DFT results

cubic IrNb3 (space group Pm-3n), substitutional Sn impurity at the Ir site, on 1 of 8 sublattice sites
functional: DFT-PBEsol
density of states within about 0.4 eV of the Fermi level: 0.812 states/eV per atom

orthorhombic O8SiTi3 (space group Immm)
functional: rigid-ion Morse (force field)
volume: 9.9 Å³ per atom

VRh (space group P4/mmm)
functional: HISS
density of states within about 0.2 eV of the Fermi level: 0.766 states/eV per atom
mean Fermi velocity: 6.064 10⁵ m/s

orthorhombic AsHfRh (space group Pnma)
functional: optB86b-vdW
remark: doubtful: it includes the strain energy of another functional's geometry
energy of formation: -0.97 eV per atom

tetragonal Pt2ScSrZn (space group I-4m2), neutral O interstitial defect, 25-atom cell, chemical potentials of the pure elements
functional: DFT (LDA)
remark: doubtful: it includes the strain energy of another functional's geometry
defect formation energy: -3.64 eV

hexagonal InZr2 (space group P6_3/mmc), (11-20) surface plane, 10.0 Å thick film
functional: PET-OMAD-S (machine-learned potential)
surface energy: 1.54 J/m²

monoclinic Ca2NiSn2 (space group C2/m), substitutional As impurity at the Sn site (9-fold site), on 1 of 12 sublattice sites
functional: vdW-DF-cx
density of states within about 0.4 eV of the Fermi level: 0.513 states/eV per atom

trigonal As4Ga3In3P2 (space group P3m1), substitutional Hg impurity at the In site (next to 4 P), on 1 of 9 sublattice sites
functional: DFT (LDA)
calculated gap between filled and empty levels: 0.000 eV